Computed values

When tetragonal Al$_{2}$Ti$_{2}$Zr (P4/mbm) is calculated with MACE-MPA-0 (machine-learned potential), the single-crystal elastic constant C44 is 84.40 GPa, the isotropic Poisson ratio (VRH) is 0.259, the longitudinal wave velocity of the polycrystalline aggregate is 7.018 km s⁻¹, the v$_{t}$ (polycrystal) is 4.004 km s⁻¹ and the Debye characteristic temperature from elastic data is 509.0 K.